First-principles data

| formula | symmetry | case | method | remark | result |
|---|---|---|---|---|---|
| tetragonal HfZrAg | I4mm | - | r2SCAN meta-GGA | - | density of states within about 0.4 eV of the Fermi level 0.536 states/eV per atom; energy relative to the P4/mmm order -1.930 meV/atom |
| tetragonal Co<sub>9</sub>ZnGa<sub>2</sub> | P4/mmm | external pressure of 4 GPa | GAM | - | density of states within about 0.4 eV of the Fermi level 1.472 states/eV per atom; spin polarisation near the Fermi level -81.28 %; largest spin moment on one atom 1.710 μB |
| W4Cr9 | R-3m | -1.6% biaxial strain in the (0001) plane | SG4 | - | density of states within about 0.4 eV of the Fermi level 1.099 states/eV per atom |
| Nb2TiMoSe8 | Pmm2 | - | rev-vdW-DF2 | - | density of states within about 0.4 eV of the Fermi level 0.684 states/eV per atom |
| PuB6 | P4/mmm | - | PBEsol+SOC | - | density of states within about 0.4 eV of the Fermi level 0.653 states/eV per atom; largest spin moment on one atom 4.765 μB; largest orbital moment on one atom, in size 2.337 μB |
| HfNbS4 | P-3m1 | on the lattice of HfNbSe4 | DFT-LDA | - | density of states within about 0.4 eV of the Fermi level 0.412 states/eV per atom |
| trigonal ZrNbGaC | P-3m1 | P3m1 chemical order, 0% hetero-pairs | GGA-PBEsol | - | density of states within about 0.4 eV of the Fermi level 0.359 states/eV per atom; energy relative to the P-6m2 order with 33% unlike pairs 17.55 meV/atom |
| TlCoF3 | P4/mmm | - | GGA-PBEsol | doubtful: it relaxed to a cell whose proportions differ from the given one's by over 8% | density of states within about 0.4 eV of the Fermi level 0.703 states/eV per atom; largest spin moment on one atom 2.536 μB |
| TaW3S7Te | P3m1 | - | rev-vdW-DF2 | - | density of states within about 0.4 eV of the Fermi level 0.223 states/eV per atom |
| trigonal TaMo<sub>3</sub>Se<sub>3</sub>Te<sub>5</sub> | P3m1 | - | DFT-LDA | - | density of states within about 0.4 eV of the Fermi level 0.300 states/eV per atom |
| monoclinic Ru<sub>4</sub>Rh<sub>2</sub>NiAl<sub>7</sub> | C2/m | - | r2SCAN+rVV10 | - | density of states within about 0.4 eV of the Fermi level 0.287 states/eV per atom |
| hexagonal Ti<sub>5</sub>Al<sub>4</sub> | P6<sub>3</sub>/mcm | - | r2SCAN+D3(BJ)-ATM | - | density of states within about 0.4 eV of the Fermi level 0.760 states/eV per atom |